Simulation summary

wurtzite GaN [P63mc], In on Ga's site next to a vacancy of Ga, charge -2, spin 1/2, about Cs symmetry, nucleus: Ga with 4 N at 1.93 to 1.96 Å, 3.02 Å from the atom with the most spin by DD-PBE0 on HSE06 geometries (remark: the isotropic part lacks core polarization) → isotropic ⁶⁹Ga hyperfine coupling a -7.61 MHz, axial ⁶⁹Ga hyperfine coupling b (A∥ = a + 2b) 0.25 MHz